Simulation summary

Formula; Space group; System; Functional; Remark; Result
3C-SiC; F-43m; Au on Si's site, net spin 3 μB at charge 0 and 2 μB at charge -1; r²SCAN; "the spin is unsure; from an extrapolated curve; such barriers missed their lab check, and real ones can be far lower"; "classical electron trapping barrier from configuration-coordinate potential energy curves, defect charge 0 before capture 0.03 eV; classical hole-capture energy barrier from the crossing of the configuration-coordinate curves, initial charge -1 1.40 eV"
short-circuited capacitor of tetragonal P4mm PbZr0.5Ti0.5O3(001) with TiN(001) electrodes; -; 16 cation planes thick, ending in (Zr,Ti)O2 below and PbO above, ordered alloy, rock-salt TiN strained to fit the film, abrupt single-domain model, at the top electrode; r2SCAN+rVV10; "this method missed its lab check; the electrode is strained by up to 5.5%; sensitive to spin; carriers spilled into the film in r2SCAN+rVV10, so barriers and fields reflect a pinned band edge, not the interface; includes any change in the interface's bonding"; effective screening length of the electrodes -0.020 Å
homogeneous gas reaction of IrCl(CO)2 with N2O yielding IrOCl(CO)2 and N2 by transfer of an oxygen atom; -; -; PW6B95-D3(BJ)//ωB97X-D3(BJ); "the same calculation in ωB97M-V missed its lab check on activation energies; strong spin-orbit coupling is left out; a far lower saddle may exist"; 298 K activation enthalpy for the triplet channel measured from the separated-reactant asymptote 193.8 kJ mol⁻¹
amorphous InZnO_x (In/Zn = 1/1); -; "Zn atom (bonded to 4 O; 3.87 Å from the defect) at an O vacancy (charge 0; the missing O was bonded to 4 In; nearest metals In at 1.4 Å, In at 2.0 Å, In at 2.4 Å, In at 2.5 Å and Zn at 3.3 Å)"; r²SCAN; "not checked against measurements; a learned potential made the glass; with the core hole its sign may differ"; "initial-state contribution to the Zn 1s binding energy shift from the average over Zn atoms in the defect-free film -0.15 eV; initial-state Zn 1s core-level shift (CLS) from the same atom's binding energy in the pristine structure 0.03 eV"
(101) surface of α-cristobalite SiO2 with 4.9 Q³ silanols/nm²; -; band of the Si-O stretch of OH bonded to Hf and Si (one mode per cell) at the reacting site after the step O-Hf(NEtMe)(OH)2* + H2O → O-Hf(OH)3* + HNEtMe (earlier: Hf(NEtMe)4 binds at O-H and loses NEtMe as HNEtMe, then H2O replaces the grafted group's NEtMe with OH, releasing HNEtMe (twice)), 1.6 nm² per periodic cell; rev-vdW-DF2; "not checked against measurements; the product may have lower forms"; absolute IR intensity A per cell (E-field perpendicular to the surface) 38 km/mol
Zr; P63/mmc; dissolved Fe; optB86b-vdW on r2SCAN geometries; the same calculation in r2SCAN missed its lab check; equilibrium activation energy for diffusion by the interstitial mechanism, relative to its most stable site 0.37 eV
amorphous In-Zn oxide (In:Zn = 2:1); -; Zn atom (bonded to 4 O at 1.91 to 2.18 Å), defect-free, quenched sample 5; r2SCAN with semicore states; "such values missed their lab check; a learned potential made the glass"; ⁶⁷Zn quadrupolar coupling constant C_Q 29.1 MHz
hydroxylated anatase TiO2(001), with 4.7 terminal OH per nm²; -; "C atom (in C2H8N, which has no bond to the surface; bonded to 3 H and N; one of 2 alike) of reacted HNMe2 (turned into C2H8N (with H from the slab, with no bond to the surface)), coverage 0.78 per nm²"; r2SCAN on r2SCAN+rVV10 geometries; "the real surface's full reconstruction is left out; other products may be lower"; "ground-state QTAIM charge of C 0.42 e; Bader atomic charge q(C) in the core-hole final state, hole charge counted -0.74 e; number of electrons gained by the adsorbate on core-hole formation from Bader analysis, which overestimates the charge transfer 0.09; initial-state C 1s CLS range over like atoms (max − min) 0.05 eV"